* diamond (carbon), N–As complex (N(C)–As(C)), charge +1, spin 1/2, about Cs symmetry, nucleus: C with 4 C at 1.53 to 1.54 Å, 3.71 Å from the atom with the most spin, mean of 2 alike: HSE06 isotropic ¹³C hyperfine coupling constant 12.7 MHz, ¹³C anisotropic hyperfine parameter b (A∥ = a + 2b) 1.31 MHz, ∫(ρ↑ − ρ↓) dV over the atom's Voronoi cell 0.010 electrons, s contribution to the site's PAW-sphere spin magnetisation 0.002 electrons, p-orbital spin population in the atom's PAW sphere 0.005 electrons
* beta-silicon carbide, Rh replacing Si (Rh(Si)), 3C polytype, charge -1, spin 1, about Cs symmetry, nucleus: C with 4 Si at 1.87 to 1.89 Å, 4.78 Å from the atom with the most spin, mean of 4 alike: DD-PBE0 on HSE06 geometries (remark: the ground state is unsure) isotropic ¹³C hyperfine coupling constant 13.4 MHz, ¹³C anisotropic hyperfine parameter b (A∥ = a + 2b) 0.83 MHz, ∫(ρ↑ − ρ↓) dV over the atom's Voronoi cell 0.019 electrons
* alpha-Al2O3 (space group R-3c), C on O's site next to Ge on Al's site, charge +1, spin 1, about C1 symmetry, nucleus: C with 1 Ge at 1.86 Å and 3 Al at 1.98 to 2.19 Å, part of the defect and with the most spin: HSE06 isotropic ¹³C hyperfine coupling constant 31.6 MHz, ¹³C anisotropic hyperfine parameter b (A∥ = a + 2b) -35.4 MHz, ∫(ρ↑ − ρ↓) dV over the atom's Voronoi cell 1.442 electrons, s contribution to the site's PAW-sphere spin magnetisation 0.036 electrons, p-orbital spin population in the atom's PAW sphere 0.774 electrons
* AlN (aluminum nitride), Y–C complex (Y(Al)–C(N)), charge 0, spin 1/2, about C3v symmetry, nucleus: C with 3 Al at 1.94 Å and 1 Y at 2.22 Å, part of the defect and with the most spin: PBEsol on HSE06 geometries isotropic ¹³C hyperfine coupling constant 44.6 MHz, ¹³C anisotropic hyperfine parameter b (A∥ = a + 2b) 56.7 MHz, ∫(ρ↑ − ρ↓) dV over the atom's Voronoi cell 0.636 electrons